Calculated properties

## an O vacancy near the interface of amorphous SiO2 on monolayer MoS2, 6.5 Å into the amorphous SiO2 from interface 2, at a site bonded to 2 Si
TASK results
remark: one site in one model; one charge is only metastable; includes a wider rearrangement of the stack; the same calculation in HSE06 missed its lab check
(+2/0) charge transition level above the VBM of monolayer MoS$_{2}$: -0.90 eV

## interstitially incorporated O close to where an amorphous Al$_{2}$O$_{3}$ film meets a single layer of MoS$_{2}$, a-Al$_{2}$O$_{3}$ side, 5.5 Å from interface 1, nearest neighbors 2 Al and 1 O (q = +1), 3 Al (q = -2)
r2SCAN+rVV10 results
remark: one site in one model; a metastable level in HSE06; the glass itself may hold the carrier; its depth differs with its charge; the same calculation in HSE06 missed its lab check
(0/-1) charge transition level above the VBM of monolayer MoS$_{2}$: 0.73 eV